Crystal & Space group & System & Method & Remark & Result \\
\hline
Ru2Rh3Pt4 & C2/m & - & PBEsol & - & DOS near E_F (about ±0.2 eV) 1.223 states/eV per atom \\
Mo2O6V & P42/mnm, No. 136 & (001) face, 4.2 Å thin film & HISS & - & calculated E_g 2.7 eV \\
CuK5Sb2 & R-3m, No. 166 & Ag substitutional on Cu, 1 in every 4 substituted & PBEsol & - & ΔE_sub -0.3 eV \\
Cu2GeHgS3Te & Cm, No. 8 & (010) face, 11.9 Å thin film & rev-vdW-DF2 & - & ionisation energy 5.6 eV \\
Ca2Cu2Ga & Immm & (100) surface, 8.5 Å film & LDA & doubtful & DOS near E_F (about ±0.2 eV) 0.479 states/eV per atom \\
Y4N2STe2 & C2/m & - & optPBE-vdW & - & calculated widest band gap in the vicinity of the Fermi level 0.882 eV; calculated gap between the highest occupied and lowest unoccupied levels 0.882 eV \\
NaCl-type AmP & - & - & HSEsol & - & magnetization M 3.0 μB/atom \\
LiRhSnZr & F-43m, No. 216 & (110) face, 6.8 Å thin film & PBEsol & - & work function 3.4 eV \\
CaPPt3 & I4mm, No. 107 & neutral P monovacancy, 25-atom cell, μ_i = μ_i(pure element) & PBEsol & - & formation energy 2.9 eV \\
Ca2F2S & - & film with its surfaces parallel to the (11-20) planes, approximately 10 Å thick, indexed in the ordered unit cell, with Zn on the outermost Ca sites & PBEsol & - & ionisation energy 6.5 eV \\
CrISe & P21/m, No. 11 & - & LDA & doubtful & hole conductivity effective mass (directional harmonic mean) 2.035 mₑ \\
AsCdGeP & Cc, No. 9 & (010) face, 4.1 Å thin film & r2SCAN & - & electron affinity (EA) 4.4 eV \\
cubic O3W & - & Cu substitutional on W, 1 in every 8 substituted & r2SCAN+rVV10 & - & calculated gap between the highest occupied and lowest unoccupied levels 0.000 eV \\
Mg3Y3CuZn2 & P-62m & (10-10) surface, 19.2 Å film & r2SCAN-L & - & DOS near E_F (about ±0.2 eV) 0.976 states/eV per atom \\
vacancy-ordered double perovskite Cl6Rb2Zr & - & (111) face, 17.5 Å thin film & sX-LDA & - & calculated E_g 4.7 eV \\
N4SiSnZn2 & Pmn21, No. 31 & (110) face, 8.4 Å thin film & TASK & - & ionisation energy 4.6 eV \\